Simulation summary

Task: estimate the r²SCAN result for a nearest-neighbor Si_Hf–Hᵢ pair in ordered Hf₀.₅Zr₀.₅O₂ (Pc) (polar orthorhombic phase, Hf and Zr in alternate (001) planes, charge -1, C1 symmetry, local vibrational mode: the highest of 6, mainly a stretch of Si-H).
Answer: anharmonic fundamental wavenumber without mode coupling 2665 1/cm, anharmonic first-overtone frequency 5269 1/cm, anharmonic fundamental ν01 after H → D isotopic substitution 1928 1/cm, anharmonic H/D frequency ratio 1.382 and relative anharmonic correction to the harmonic frequency -2.2 %

Q: What does r²SCAN give for a nearest-neighbor Hᵢ–Hᵢ pair in α-alumina (charge 0, Ci symmetry, local vibrational mode: the highest of 5, mainly a stretch of H-H)?
A: The anharmonic fundamental wavenumber without mode coupling is 4543 1/cm, the anharmonic first-overtone frequency is 8891 1/cm, the anharmonic fundamental frequency with both H atoms replaced by D is 3255 1/cm, the anharmonic H/D frequency ratio is 1.396 and the relative anharmonic correction to the harmonic frequency is -4.2 %.

Task: estimate the r²SCAN result for the point defect Hᵢ in hexagonal gallium nitride (charge +1, C3v symmetry, local vibrational mode: the highest of 2, mainly a stretch of N-H) (remark: the neighbours' giving way would lower it by roughly 1%).
Answer: anharmonic fundamental wavenumber without mode coupling 3451 1/cm, anharmonic first-overtone frequency 6796 1/cm, anharmonic fundamental ν01 after H → D isotopic substitution 2533 1/cm, anharmonic H/D frequency ratio 1.362 and relative anharmonic correction to the harmonic frequency -3.3 %

Task: estimate the r²SCAN result for a nearest-neighbor V_Hf–Hᵢ pair in hafnon (hafnium silicate) (charge -1, C1 symmetry, local vibrational mode: the highest of 3 found about its light atoms, mainly a stretch of O-H) (remark: further local modes may be missing; the neighbours' giving way would lower it by roughly 1%).
Answer: anharmonic fundamental wavenumber without mode coupling 3318 1/cm, anharmonic first-overtone frequency 6418 1/cm, anharmonic fundamental ν01 after H → D isotopic substitution 2460 1/cm, anharmonic H/D frequency ratio 1.348 and relative anharmonic correction to the harmonic frequency -5.8 %